Computed values

When Mg4CoPd2Ag (R-3m) is calculated with r2SCAN (remark: not the ground state), the density of states within about 0.2 eV of the Fermi energy is 0.332 states/eV per atom, the spin polarization P close to the Fermi level is 1.25 % and the largest local spin magnetic moment μ_spin is 1.741 Bohr magnetons.

When SrAuGa6 (P4/mmm) is calculated with LDA, the density of states within about 0.2 eV of the Fermi energy is 0.280 states/eV per atom.

We ran PBEsol on NbCoNiAl (F-43m) (-0.5% biaxial strain in the (001) plane) and found that its density of states within about 0.2 eV of the Fermi energy is 1.009 states/eV per atom, its average band velocity magnitude at EF is 2.123 10⁵ m/s, its spin polarization P close to the Fermi level is -21.37 %, its largest local spin magnetic moment μ_spin is 0.459 Bohr magnetons, its magnetocrystalline anisotropy energy (MAE, easy axis positive) is -0.003 meV atom⁻¹ and its MAE density (easy axis if positive) is -0.036 MJ/m³.

We ran PBEsol on NbWGe2Si2 (C2/m) (at 10 GPa) and found that its density of states within about 0.2 eV of the Fermi energy is 0.247 states/eV per atom.

We ran TM on SnSe (I4/mmm) and found that its density of states within about 0.2 eV of the Fermi energy is 0.124 states/eV per atom.

We ran PBEsol on Tl2FeFCl3 (Immm) (remark: not the ground state) and found that its density of states within about 0.2 eV of the Fermi energy is 0.399 states/eV per atom, its spin polarization P close to the Fermi level is -100 % and its largest local spin magnetic moment μ_spin is 3.394 Bohr magnetons.

When Mn4CuAgGa2 (Pm) is calculated with vdW-DF2, the density of states within about 0.2 eV of the Fermi energy is 0.612 states/eV per atom.

We ran r2SCAN on BaCu3O4 (Cmmm) and found that its density of states within about 0.2 eV of the Fermi energy is 0.385 states/eV per atom and its largest local spin magnetic moment μ_spin is 0.000 Bohr magnetons.

When AlBSb2 (R3m) (+2.25% biaxial strain in the (10-10) plane, other dimensions held) is calculated with r2SCAN, the density of states within about 0.2 eV of the Fermi energy is 0.024 states/eV per atom, the total energy per atom referenced to zero strain is 12.73 meV atom⁻¹ and the average of the two in-plane principal stresses (tension taken as positive) is 3.645 GPa.

We ran LDA (VWN) on A15 Nb3Ge and found that its density of states within about 0.2 eV of the Fermi energy is 1.453 states/eV per atom.

When ordered BaCuP0.5As0.5 (P-6m2) (+1.5% biaxial strain in the (10-10) plane) is calculated with HSE06, the density of states within about 0.2 eV of the Fermi energy is 0.034 states/eV per atom.

When YScFe2CGe2 (Cm) is calculated with mBEEF, the density of states within about 0.2 eV of the Fermi energy is 0.517 states/eV per atom.

When W3Ir2Ni (P4/mmm) is calculated with HSE06, the density of states within about 0.2 eV of the Fermi energy is 0.435 states/eV per atom, the shear modulus (VRH average) is 179.9 GPa, the E_VRH is 458.4 GPa, the elastic stiffness c11 is 694.3 GPa, the elastic stiffness c12 is 110.6 GPa and the elastic stiffness c13 is 226.5 GPa.

When Y2Ni2Zn (Immm) (+2.25% shear strain between [100] and [010]) is calculated with PBEsol, the density of states within about 0.2 eV of the Fermi energy is 0.684 states/eV per atom, the total energy per atom referenced to zero strain is 1.497 meV atom⁻¹ and the shear stress component is 1.182 GPa.

When LaRu2FeO6 (R3) (+2.4% biaxial strain in the (0001) plane, other dimensions held) is calculated with PBEsol (remark: doubtful: the cell isn't fully relaxed), the density of states within about 0.2 eV of the Fermi energy is 0.619 states/eV per atom, the spin polarization P close to the Fermi level is 53.39 %, the largest local spin magnetic moment μ_spin is 3.658 Bohr magnetons, the total energy per atom referenced to zero strain is 18.85 meV atom⁻¹ and the average of the two in-plane principal stresses (tension taken as positive) is 10.48 GPa.

We ran SOGGA on Ba2NiAl (R3m) (on the lattice of Ba2IrAl) and found that its density of states within about 0.2 eV of the Fermi energy is 1.058 states/eV per atom and its average band velocity magnitude at EF is 2.969 10⁵ m/s.

When NbSnPtTe6 (R3) (+2% biaxial strain in the (0001) plane) is calculated with r²SCAN+SOC, the density of states within about 0.2 eV of the Fermi energy is 0.411 states/eV per atom.

When Pd6NiGa (P4/mmm) is calculated with r2SCAN, the density of states within about 0.2 eV of the Fermi energy is 1.444 states/eV per atom.

We ran SG4 on Y2Cu2In (P4/mbm) (+1.6% uniaxial strain along [110]) and found that its density of states within about 0.2 eV of the Fermi energy is 0.776 states/eV per atom, its total energy per atom referenced to zero strain is 1.268 meV atom⁻¹ and its σ (uniaxial, tension positive) is 1.300 GPa.

When SrCu4Sb4 (I4/m) (on the lattice of SrAu4Sb4) is calculated with PBEsol, the density of states within about 0.2 eV of the Fermi energy is 0.413 states/eV per atom.

We ran PBEsol on TaWCSi (R3m) and found that its density of states within about 0.2 eV of the Fermi energy is 0.711 states/eV per atom and its average band velocity magnitude at EF is 4.321 10⁵ m/s.

We ran HSE06 on CoSn4 (P4/nbm) (+1% biaxial strain in the (001) plane, other dimensions held) (remark: doubtful) and found that its density of states within about 0.2 eV of the Fermi energy is 0.265 states/eV per atom and its total energy per atom referenced to zero strain is 3.009 meV atom⁻¹.

We ran r2SCAN on DyLi2Pb (Fm-3m) (on the lattice of DyPd2Pb) and found that its density of states within about 0.2 eV of the Fermi energy is 1.877 states/eV per atom, its average band velocity magnitude at EF is 0.699 10⁵ m/s, its spin polarization P close to the Fermi level is -84.47 % and its largest local spin magnetic moment μ_spin is 4.362 Bohr magnetons.

We ran BEEF-vdW on K2BaPtO4 (I-4m2) and found that its density of states within about 0.2 eV of the Fermi energy is 1.511 states/eV per atom.

When Nb5Sn (Cmmm) is calculated with optB88-vdW, the density of states within about 0.2 eV of the Fermi energy is 0.899 states/eV per atom.

When ScTaCoSi2 (C2/m) (+2% biaxial strain in the (010) plane, other dimensions held) is calculated with MS-B86bl, the density of states within about 0.2 eV of the Fermi energy is 0.650 states/eV per atom.

When CoMn2VO6 (R3) is calculated with PBEsol (remark: doubtful), the density of states within about 0.2 eV of the Fermi energy is 0.444 states/eV per atom, the shear modulus (VRH average) is 70.98 GPa, the E_VRH is 187.2 GPa, the largest local spin magnetic moment μ_spin is 3.370 Bohr magnetons, the Hill-averaged Poisson ratio is 0.319 and the polycrystalline longitudinal sound velocity is 6.893 km s⁻¹.

We ran LDA on Pb2Sn2MgS5 (R3m) (at 2 GPa) and found that its density of states within about 0.2 eV of the Fermi energy is 0.024 states/eV per atom.

We ran vdW-DF-cx on Y2Pd5PtSi (Cm) and found that its density of states within about 0.2 eV of the Fermi energy is 0.326 states/eV per atom.

We ran N12 on Zr2V2Ge3 (C2/m) and found that its density of states within about 0.2 eV of the Fermi energy is 0.558 states/eV per atom.

When CoCu (Pm-3m) is calculated with HSE06, the density of states within about 0.2 eV of the Fermi energy is 0.408 states/eV per atom, the spin polarization P close to the Fermi level is -43.24 % and the largest local spin magnetic moment μ_spin is 2.182 Bohr magnetons.

We ran HSE06 on La3Zn2Ga2 (C2/m) and found that its density of states within about 0.2 eV of the Fermi energy is 0.477 states/eV per atom.